First-principles data

An O atom (neighbours Ga at 1.89 Å (which has 4 O), Ga at 1.96 Å (4 O), Ga at 1.98 Å (4 O), Zn at 2.19 Å (4 O); 3.83 Å from the defect) at an O vacancy (charge +2; the missing O was bonded to 3 Ga; nearest metals Ga at 2.4 Å, Ga at 2.8 Å, Ga at 2.9 Å, Ga at 3.2 Å and Ga at 3.3 Å) in a-InGaZnO (In:Ga:Zn = 1:4:1) (spectrum broadened by 1 eV, photon energies calibrated using the experimental ZnO peak) was studied in LAK with a full core hole on r2SCAN geometries (remark: such values missed their lab check; a learned potential made the glass; includes a lasting rearrangement of the glass), where its onset of the O K-edge absorption (where the cross-section reaches 0.25 Mb) equals 533.27 eV, its centroid of the O K-edge absorption (over 528 to 548 eV) equals 538.41 eV, its peak energy of the O K-edge absorption (1st of 2 peaks) equals 534.9 eV and its peak energy of the O K-edge absorption (2nd of 2 peaks) equals 538.0 eV. B on In's site in ZnInGaO4 in R3m (ordered model, neutral, B relaxed off the site, like an interstitial beside a vacancy) was studied in PBEsol (partly with r2SCAN force constants) + T-matrix (remark: not checked against measurements; the real, disordered material conducts heat much less well), where its lowest resonant phonon-scattering frequency (sharp or broad, from the scattering phase shifts) equals 2.3 THz. A Ga atom (bonded to 4 O at 1.83 to 1.88 Å) (the 4th highest in coupling of 5 such) in amorphous In-Ga-Zn oxide (In:Ga:Zn = 2:3:1) (defect-free, quenched sample 3) was studied in r2SCAN with semicore states (remark: such values missed their lab check; a learned potential made the glass), where its quadrupole coupling C_Q of ⁷¹Ga equals 13.0 MHz. the dissociation of adsorbed Si2H6 into adsorbed SiH3SiH2 and H on CH2CHCH2-precovered Ni/Si-terminated NiSi(111) (1.7 CH2CHCH2/nm²) (1.16 nm² surface supercell) was studied in harmonic transition-state theory on RPBE//rev-vdW-DF2, where its log10 of the backward rate constant in s⁻¹ (300 °C, per site at unit coverages) equals 1.7 and its log10 of the reaction probability per collision from the gas (300 °C, if the layer doesn't block it) equals -7.1. Within PBEsol on r2SCAN geometries, the Ni_i defect in hexagonal Pd2Si in P-62m, hexagonal (remark: not checked against measurements; it pushes an atom of Pd off its site) is found to have a solution energy (against bulk Ni) of 0.58 eV. Within optB88-vdW on rev-vdW-DF2 geometries, an ordered monolayer of the phosphonic acid C11H25O4P (R-PO(OH)2 → RPO3H* + ½ H2, R = 11-hydroxyundecyl) on bare Pt(111) (remark: this kind of calculation missed its lab check; at one density or more, includes a rearrangement of the surface) is found to have a packing density with the lowest energy per molecule (out of 3.75, 4.28 and 5) of 5.00 molecules/nm². Within harmonic transition-state theory on RPBE//rev-vdW-DF2, the reaction Ir(MeCp)(chd)* + O* → Ir(MeCp)* + cyclo[CH(O)CHCH2CH2CHCH]* on Ir(100) (chd: 1,3-cyclohexadiene) (remark: the path may rise further; the barrier may be far too high, as the path may not begin at the reactant's lowest pose; only an estimate, as no saddle converged) is found to have a log10 of the backward rate constant in s⁻¹ (300 °C, per site at unit coverages) of -9.2. Within HSE06 hybrid DFT, interstitial Si near the interface of SiO2 on Si3N4 (0.5 Å into the amorphous SiO2 from interface 1, bonded to 1 N + 3 O at charge +2, bonded to 1 O + 1 Si at charge -1) (remark: one site in one model; shallow levels aren't counted; includes a wider rearrangement of the stack; probably a metastable form; the defect moves or rebonds away from this site) is found to have a stable charge with the Fermi level at the VBM of amorphous Si3N4 of 2 e. 1.4×10²¹ cm⁻³ S-doped GaAlAs2 (P-4m2 host, As-site dopant fraction 6.25%) (atomically ordered alloy, neutral dopants on a regular lattice, r2SCAN cell of the dopant-free crystal, SOC off) was studied in LAK on r2SCAN geometries (remark: the same calculation in HSE06 missed its lab check; the sampled k-points may miss some valleys), where its rise of the absorption edge (undoped host with as many electrons in jellium) equals 0.366 eV, its optical effective mass (undoped host with as many electrons in jellium) equals 0.386 m_e and its unscreened plasma energy (undoped host with as many electrons in jellium) equals 2.21 eV. Within HSE06 on r2SCAN+rVV10 geometries, ZrO2 in the tetragonal P42/nmc structure with Lu replacing 6.25% of the cations, charge-balanced by vacancies on 1.56% of the O sites (film constrained in plane to the (111) net of the polar phase, biaxially strained by 0%, own lowest-energy orientation, alloy modeled by one Zr30Lu2O63 SQS) (remark: not checked against measurements) is found to have a highest filled level relative to the polar Pca21 film's (aligned at the anions) of -0.10 eV and a lowest empty level relative to the polar Pca21 film's (aligned at the anions) of 0.64 eV. Within r2SCAN-D4/SMD//B3LYP-D4, the aqueous cleavage of the Si-O bond of SiF3-OSi(NH2)3 (a cluster model of silicon oxynitride) by H3PO4 (3 further explicit waters, etchant at 1 mol/L, associative path) (remark: this method missed its lab check) is found to have a Gibbs energy barrier at 25 °C (largest rise from the reactants or any minimum reached first) of 28.0 kJ/mol and a log10 of the Eyring rate per bond in s⁻¹ (25 °C, 1 mol/L of etchant) of 7.9. Within r2SCAN+rVV10, the reaction Pd(N2H4)2* + 2 Cl* → Pd vacancy + PdCl2(N2H4)2(g) at a top Pd atom (originally bonded to 4 Cl) on α-PdCl2 (110) surface (surface unit cell of 1.55 nm²) (remark: not checked against measurements) is found to have a desorption energy of the etch product of 3.78 eV. Within r2SCAN on HSE06 geometries, the (Ga_Sn + In_Sn) complex in cassiterite (SnO2) (charge -1, spin 1/2, about Cs symmetry, nucleus: Sn with 6 O at 2.06 to 2.08 Å, 4.79 Å from the atom with the most spin, mean of 2 alike) (remark: the isotropic part lacks core polarization) is found to have an isotropic ¹¹⁹Sn hyperfine coupling a of 18.2 MHz and an axial ¹¹⁹Sn hyperfine coupling b (A∥ = a + 2b) of -0.68 MHz. Within LAK ΔSCF on r2SCAN geometries, a Ta atom (bonded to 6 N at 1.78 to 2.54 Å; bonded to the added N; in the electrode's outer plane) at interstitial N (2.0 Å into the amorphous SiO2 from the electrode's outer plane) in a stack of a-SiO2 between two TaN(001) contacts (4.0 extra O/nm²) (remark: atoms' shifts narrowly missed their lab check; one small model of the interface; atoms move off their sites) is found to have a difference of the Ta 4f binding energy from that of gaseous TaF5 (the solid's counted from the Fermi level, and the gas's from the vacuum level) of -11.51 eV and a core-level Ta 4f binding-energy shift (relative to the mean line inside the electrode without the defect) of 0.22 eV. Within r2SCAN+rVV10, a single Ga adatom on the Zn(0001) surface is found to have a distance to the nearest Zn atom (at the easiest hop's saddle) of 2.66 Å, a height above the clean surface's outermost atom (at the easiest hop's saddle) of 2.13 Å, a Bader charge (at the easiest hop's saddle) of 0.18 e and a magnitude of its Hirshfeld spin moment (at the easiest hop's saddle) of 0.00 μB. An O atom (bonded to 2 In and 1 Ga; 3.74 Å from the defect) at interstitial H (charge +1; as a hydroxyl; nearest metals Ga at 2.3 Å, In at 2.5 Å, Ga at 2.8 Å, In at 2.9 Å and Zn at 3.0 Å) in a-InGaZnO (In:Ga:Zn = 5:1:3) was studied in LAK on r2SCAN geometries (remark: such values missed their lab check; a learned potential made the glass; includes a lasting rearrangement of the glass; the sign means little, as η is near 1), where its quadrupole coupling C_Q of ¹⁷O equals -3.76 MHz. the gas-phase dissociative ionization e⁻ + tmeda → (CH3)2NCH2CH2 + NMe2⁺ (rearranged) + 2 e⁻ (parent molecule: tetramethylethylenediamine) was studied in PBE0-D3(BJ)//ωB97X-D3(BJ), where its thermochemical threshold energy at 0 K equals 8.99 eV. Within r2SCAN meta-GGA, a Zn atom (neighbours O at 1.92, 2.00, 2.04 and 2.12 Å; nearest metal Ga at 3.08 Å; 2.84 Å from the defect) at interstitial H (charge +1; as a hydroxyl; nearest metals Ga at 2.3 Å, Zn at 2.4 Å, Zn at 2.8 Å, Ga at 3.0 Å and Ga at 3.3 Å) in amorphous Ga-Zn-O with Ga:Zn = 5:1 (remark: not checked against measurements; a learned potential made the glass; without the cell's charged background, about 0.2 eV higher per unit of positive charge; with the core hole its sign may differ) is found to have an initial-state Zn 1s binding-energy shift (relative to its element's mean in the defect-free film) of 0.67 eV and an initial-state Zn 1s binding-energy shift (relative to the same atom without the defect) of 0.59 eV. Within LAK on r2SCAN geometries, an O atom (bonded to 1 Ga and 2 Zn; 2.56 Å from the defect) at an O vacancy holding one H (charge +1; as H on metal; the missing O was bonded to 1 Ga and 3 Zn; nearest metals Ga at 1.7 Å, Zn at 2.2 Å, Zn at 2.3 Å, Zn at 2.6 Å and Zn at 3.4 Å) in amorphous Ga-Zn-O with Ga:Zn = 1:2 (remark: such values missed their lab check; a learned potential made the glass) is found to have a quadrupole coupling C_Q of ¹⁷O of 3.95 MHz. The (N_P + Va_Ga) complex in zinc blende GaP in F-43m, cubic (charge -3, C3v symmetry, local vibrational mode: the 2nd highest of 2, in a phonon gap) was studied in r2SCAN meta-GGA (remark: its lab check passed, but had no case like this), where its harmonic wavenumber equals 298 cm-1, its harmonic wavenumber (64-site cell, one k-point) equals 302 cm-1 and its harmonic wavenumber (¹⁵N in place of ¹⁴N at the defect's N) equals 295 cm-1. Within DFT (PBEsol), polar orthorhombic (Pca21) ZrO2 with Ce on 12.5% of the cation sites ((001) film at -2% biaxial strain, one quasi-random Zr28Ce4O64 cell, uniform polarization reversal with oxygen crossing the cation planes, through Pbcm) (remark: not checked against measurements) is found to have a switching barrier of 122.8 meV per formula unit, an energy of the reversed state relative to the start, with the dopants left in place of -0.1 meV per formula unit and a spontaneous polarization (half the charge switched along c) of 71.0 μC/cm². Within HISS, the (C_O + K_i) complex in quartz (SiO2) in P3221, trigonal (total spin moment of 2 μB in the +1 charge state and 1 μB in the 0 charge state, with a metastable structure in the +1 charge state) (remark: a lower electronic state was found; one vibration describes it poorly; such barriers missed their lab check, and real ones can be far lower) is found to have a Marcus capture barrier (electron capture at charge +1) of 2.13 eV and a Marcus capture barrier (hole capture at charge 0) of 0.13 eV. The Ga_Si defect in 3C-SiC in F-43m, cubic (3C polytype, charge 0, spin 1/2, about C3v symmetry, nucleus: Si with 4 C at 1.87 to 1.89 Å, 4.9 Å from the atom with the most spin, mean of 3 alike) was studied in HSE06 hybrid DFT (remark: the isotropic part lacks core polarization), where its isotropic ²⁹Si hyperfine coupling a equals 3.49 MHz and its axial ²⁹Si hyperfine coupling b (A∥ = a + 2b) equals -2.04 MHz. Within r2SCAN meta-GGA, cubic BAs in F-43m, cubic (tensile axis ∥ [211], all other σ_ij = 0) is found to have a distance between the B-As neighbours that the load stretches most (at 12.5% tensile strain) of 2.296 Å, a distance between the B-As neighbours that the load stretches most (at 15% tensile strain) of 2.364 Å, a distance between the B-As neighbours that the load stretches most (at 16.2% tensile strain) of 2.407 Å, a distance between the B-As neighbours that the load stretches most (at 17.5% tensile strain) of 2.447 Å, a distance between the B-As neighbours that the load stretches most (at 18.1% tensile strain) of 2.477 Å and a distance between the B-As neighbours that the load stretches most (at 18.8% tensile strain) of 2.509 Å. the transition state in the aqueous cleavage of the Zr-O bond of Zr(OH)3-OZr(OH)3 (a cluster model of ZrO2) by acid hydrolysis with H3O⁺ (1 further explicit water, etchant at 1 mol/L, hydrolysis; at this point: Zr-O breaks) was studied in ωB97M-V/SMD//B3LYP-D4, where its Zr-O Wiberg bond order (bond to the leaving group) equals 0.07, its intrinsic atomic orbital charge on the central Zr equals 1.80 e and its intrinsic atomic orbital charge on the leaving O equals -0.84 e. Within r2SCAN+rVV10, the reaction Cr* + 3 F* + Hhfac(g) → Cr vacancy + CrF2(hfac)(g) + HF(g) at a top Cr atom (originally bonded to 5 F) on five-coordinate site of CrF3(01-12) (surface unit cell of 1.27 nm²) (remark: this method missed its lab check on which materials etch; includes a rearrangement of the surface) is found to have an overall reaction energy per atom removed of 5.60 eV. Within r2SCAN+rVV10, the etch step F2(g) → 2 F (together on the site's own Ge), with the surface's Ge-Ge (the named bond) and Ge-F parted, and Ge-F formed (the first reaction of F2 near the Ge-Ge back bond of (*Ge)(*GeH)2GeF) on H-Ge(110) surface with each top Ge atom singly terminated (1.36 nm² supercell) (remark: this method missed its lab check on barriers; another bond may react more easily; no saddle was found) is found to have an activation barrier (from the start of the path) of 0.00 eV. gaseous Mo(O)EtCl (name: chloro(ethyl)oxomolybdenum) was studied in binary-encounter-Bethe (BEB) theory on G0W0 levels//ωB97X-D3(BJ) (remark: not checked against measurements; a ground state's spin is unsure), where its peak total electron-impact ionization cross section equals 16.4 Å² and its electron energy at the peak of the ionization cross section equals 74 eV. The (Al_Hf + Ga_Hf) complex in ZrHfO4 in Pc, monoclinic (polar orthorhombic phase, Hf and Zr in alternate (001) planes, charge -1, spin 1/2, about C1 symmetry, nucleus: Al with 6 O at 1.85 to 2.04 Å, part of the defect, 1.85 Å from the atom with the most spin) was studied in HSE06 hybrid DFT (remark: this charge is never the stable one; the isotropic part lacks core polarization), where its principal ²⁷Al hyperfine value (smallest in size) equals -28.4 MHz, its principal ²⁷Al hyperfine value (middle in size) equals -32.3 MHz and its principal ²⁷Al hyperfine value (largest in size) equals -32.4 MHz. An N atom (in C9H17N2Zr; bonded to 2 C and Zr, and to Zn of the surface; one of 2 alike) of the adsorbed product of the step O-H* + ZrCp(NMe2)3 → O-Zr(C5H5)(NMe2)2* + HNMe2 on hydroxylated wurtzite ZnO(0001), with 5.6 bridging OH per nm² (coverage 0.92 per nm²) was studied in HSE06 ΔSCF on r2SCAN+rVV10 geometries (remark: not checked against measurements; the slab has an unscreened polarization field; the product may have lower forms), where its core-level N 1s binding-energy shift (relative to N bonded to 2 C and Zr in gaseous ZrCp(NMe2)3, a mean over 3 such atoms) equals -1.85 eV. The Va_Ti defect in anatase TiO2 (total spin moment of 1 μB in the -1 charge state and 0 μB in the -2 charge state, with a metastable structure in the -1 charge state) was studied in HISS (remark: one charge is never the lowest (negative U)), where its mass-weighted displacement ΔQ between the charge states (-1/-2) equals 4.13 amu^½ Å and its largest displacement of an atom between the charge states (-1/-2) equals 0.57 Å. An O atom (bonded to 1 In, 1 Ga and 1 Zn; to 2 In, 1 Ga and 1 Zn without the defect; 2.29 Å from the defect) at an O vacancy (charge +2; the missing O was bonded to 2 In, 1 Ga and 1 Zn; nearest metals Zn at 2.0 Å, Ga at 2.5 Å, In at 2.6 Å, In at 2.7 Å and Ga at 2.8 Å) in a-InGaZnO (In:Ga:Zn = 2:1:2) was studied in r2SCAN meta-GGA (remark: such values missed their lab check; a learned potential made the glass), where its quadrupole coupling C_Q of ¹⁷O equals 4.17 MHz and its field-gradient asymmetry η equals 0.63.